DFT results

r2SCAN on r2SCAN+rVV10 geometries gives a C atom (bonded to O and 2 C, and to Mo of the surface; C-O 1.42 Å, C-C 1.47 to 1.51 Å, C-surface Mo 2.36 Å; one of 2 alike) of intact adsorbed Ru(acac)3 on bare Mo(110) (coverage 0.65 per nm²) (remark: partly dissociated, with a bond stretched by over 18%; at best metastable, as a reacted form is lower) a Bader charge of C (ground state) of 0.27 e, a Bader charge of C (with the core hole, counting its charge) of -0.63 e and an adsorbate's gain of Bader electrons with the core hole (which overstates the charge transfer) of 0.88. r2SCAN on r2SCAN+rVV10 geometries gives a C atom (in C2H6N; bonded to 2 H and N, and to N of the surface) of reacted Sn(NMe2)4 (split into C4H12N2Sn (on Al and N), C2H6N (on Al and N) and C2H6N (on Al)) on bare AlN(10-10) (coverage 0.59 per nm²) (remark: other products may be lower) a Bader charge of C (ground state) of 0.55 e, a Bader charge of C (with the core hole, counting its charge) of -0.48 e and an adsorbate's gain of Bader electrons with the core hole (which overstates the charge transfer) of 0.67. r2SCAN predicts that (111) cleavage with C occupying interstitial sites on the fracture plane in iridium (Ir) in Fm-3m (carbon sheet concentration 3.91/nm², equivalent to 1 in every 4 primitive planar cells, neutral supercell, split at an interlayer distance of 2.22 Å and then relaxed, C on the exposed face) has a Bader charge of C of -0.43 e, a shortest C-Ir distance of 1.938 Å and a height of C above the outermost host atom of 1.07 Å. r2SCAN on r2SCAN+rVV10 geometries predicts that a C atom (in CH3O; bonded to 3 H and O) of the adsorbed product of the step MeOH → OMe* + H* (MeOH dissociates at a bond to H) on bare TiN(100) surface (areal coverage of 0.86 per square nanometer) (remark: the program warned about the relaxation's electronic state; the product may have lower forms) has a Bader charge of C (ground state) of 0.54 e.